Computed values

At the DFT-PBE level, Ga4P3N (P-43m) shows an E_mix (ref. GaN and GaP, both F-43m) of 150.0 meV atom⁻¹.
According to PET-OMAD-S (machine-learned potential), Ga4PN3 (P-43m) has an E_mix (ref. GaN and GaP, both F-43m) of 192.3 meV atom⁻¹.
At the PBEsol+D3(BJ) level, Ga8P5N3 (I-4m2) (remark: doubtful: it includes the strain energy of another functional's geometry) shows an E_mix (ref. GaN and GaP, both F-43m) of 214.3 meV atom⁻¹.
According to PET-OMat-S (machine-learned potential), Ga2PN (P-4m2) has an E_mix (ref. GaN and GaP, both F-43m) of 219.9 meV atom⁻¹.